Simulation summary

## zinc-blende InP, Fe(In), charge -1, spin 2, about D2d symmetry, nucleus: P with 4 In at 2.56 to 2.57 Å, 6.42 Å from the atom with the most spin, mean of 4 alike
PBEsol on HSE06 geometries results
remark: a mean over unlike nuclei or directions; another electronic state than HSE06's; the isotropic part lacks core polarization; in a test radical the isotropic part was over 25% off the all-electron value
³¹P isotropic hyperfine interaction a_iso: 5.90 MHz
dipolar ³¹P hyperfine coupling T (A∥ = A_iso + 2T): 0.88 MHz

## zinc-blende GaP, Mn(Ga), charge 0, spin 2, about C3v symmetry, nucleus: P with 4 Ga at 2.35 to 2.36 Å, 5.95 Å from the atom with the most spin, mean of 6 alike
HSE06 results
remark: the isotropic part lacks core polarization
³¹P isotropic hyperfine interaction a_iso: 4.74 MHz
dipolar ³¹P hyperfine coupling T (A∥ = A_iso + 2T): 0.50 MHz